DFT results

Q: What does SevenNet-0 (machine-learned potential) give for a neutral Ti vacancy (VTi) in tetragonal TiGeO4 (#109) (48-site supercell, all Δμ = 0 relative to the elemental phases)?
A: The formation energy is 14.50 eV.

Task: estimate the PBEsol result for Bi substituting for Sn (site 2 of 2) in Pd15AgSn4 (P4/mmm) (1 in 8).
Answer: density of electronic states g(E) within roughly 0.4 eV on either side of the Fermi level 0.611 states/eV per atom